Calculated properties

trigonal ordered SnSi$_{1.5}$Ge$_{0.5}$C$_2$ (P3m1, No. 156), neutral carbon vacancy (next to 3 Si and 1 Sn), calculated in a cell of 40 atoms; r2SCAN meta-GGA; electronic DOS in a window of about ±0.4 eV centered on the Fermi energy 0.122 states/eV per atom
LiGaSeS (Cm); DFT (PBEsol); atomic volume 21.5 Å³ per atom
orthorhombic Mg$_3$Cu$_5$ intermetallic (C222, No. 21); r2SCAN meta-GGA (remark: doubtful: it includes the strain energy of another functional's geometry); formation energy per atom -0.01 eV/atom
cubic Ru (ruthenium) (Fm$\bar{3}$m, No. 225), (311) slab, film thickness 9.2 Å; DFT (PBE); E$_{vac}$ − E$_F$ 4.43 eV; vs experiment: Ru (P63/mmc): work function 4.52 eV (mean of literature values, surface cleanliness less certain)
cubic PdSe$_2$ (palladium diselenide) (Pa$\bar{3}$, No. 205), bismuth substitutional on selenium, 1 out of 16; DFT (PBE); electronic DOS in a window of about ±0.4 eV centered on the Fermi energy 0.567 states/eV per atom
monoclinic C$_3$GeSi$_6$ (Cm, No. 8), neutral silicon vacancy (site 6 of 6), calculated in a cell of 30 atoms; PBE+D3; electronic DOS in a window of about ±0.4 eV centered on the Fermi energy 0.175 states/eV per atom
(11$\bar{2}$0) rhombohedral ordered GaP$_{0.4}$As$_{0.4}$Sb$_{0.2}$ surface (R3m, No. 160), film thickness 8.1 Å; DFT (PBE); ionization potential 4.95 eV
cubic InCo intermetallic (Pm$\bar{3}$m, No. 221), (110) slab, film thickness 8.7 Å; vdW-DF-cx; electronic DOS in a window of about ±0.2 eV centered on the Fermi energy 1.077 states/eV per atom; degree of spin polarisation around E$_F$ -36.96 %; highest spin magnetic moment among all atomic sites 0.625 μB
rhombohedral AgAl intermetallic (R$\bar{3}$m, No. 166), (11$\bar{2}$0) slab, film thickness 7.4 Å; DFT (PBE); E$_{vac}$ − E$_F$ 4.35 eV
SnGe (Fmmm); DFT (PBE); atomic volume 24.0 Å³ per atom
(100) monoclinic ordered K$_{0.8}$Na$_{0.2}$Cl surface (C2/m, No. 12), film thickness 6.4 Å; HSE06 hybrid DFT; calculated lowest direct bandgap 4.142 eV
cubic Ru$_3$RhAl$_4$ intermetallic (Im$\bar{3}$m, No. 229), neutral aluminum vacancy, calculated in a cell of 32 atoms; vdW-DF-cx; electronic DOS in a window of about ±0.4 eV centered on the Fermi energy 0.740 states/eV per atom
kesterite CZTSe (I$\bar{4}$, No. 82), manganese substitutional on copper (site 1 of 2), 1 out of 8; DFT (PBE) (remark: doubtful: the moment doesn't fit the electron count, so bands are partly filled on this k-mesh); net spin magnetization integrated over the cell 4.446 μB; highest spin magnetic moment among all atomic sites 4.120 μB
(0001) CrSi2-type tantalum digermanide surface, film thickness 13.5 Å; DFT (PBEsol); electronic DOS in a window of about ±0.2 eV centered on the Fermi energy 0.630 states/eV per atom
(110) rock-salt rubidium bromide surface (Fm$\bar{3}$m, No. 225), film thickness 7.4 Å; r2SCAN meta-GGA; ionization potential 5.55 eV
VReSeS3, 2D form; MS2 (remark: doubtful); ionization potential 5.34 eV
PtSi, (010) film, about 7 Å thick, with Pd for the outermost Pt; DFT (PBEsol); electronic DOS in a window of about ±0.2 eV centered on the Fermi energy 0.388 states/eV per atom
Zn3TeO6 (R3), Fe substituting for Zn (site 1 of 3), 8.33% Fe; r2SCAN meta-GGA; a-axis lattice constant 5.202 Å; cell parameter along the c axis 13.80 Å; avg. dopant–NN distance (6 neighbors) 2.097 Å; volume change per atom 0.524 %
triclinic ordered Ti$_{0.5}$Hf$_{0.5}$Ta$_{0.5}$Nb$_{0.5}$O$_4$ (P$\bar{1}$, No. 2); SevenNet-0 (machine-learned potential); bulk modulus 195 GPa
cuprite-type silver(I) oxide; DFT (PBE); a-axis lattice constant 4.813 Å; vs experiment: a = 4.74 Å (C3 (cuprite type), diffraction)
monoclinic ordered Hf$_{0.4}$Zr$_{0.6}$N (C2/m, No. 12); DFT-LDA; electronic DOS in a window of about ±0.4 eV centered on the Fermi energy 0.321 states/eV per atom
(001) tetragonal ordered Sn$_{0.5}$Ge$_{0.5}$O$_2$ surface (I4$_1$/a, No. 88), film thickness 5.5 Å; PBEsol+D3; ionization potential 7.63 eV
(110) monoclinic Pb$_7$S$_6$Se surface (C2/m, No. 12), film thickness 8.3 Å; r²SCAN+rVV10; electron affinity 3.51 eV
MgO, (001) film, about 8 Å thick, with Zn for the outermost Mg; HSE06@PBE; calculated lowest direct bandgap 4.228 eV